Computed values

Crystal; Symmetry; Theory; Mean interatomic distance between hafnium and its 15 nearest neighbouring atoms [Å]
HfZrNi3; Cmc21; r2SCAN; 2.962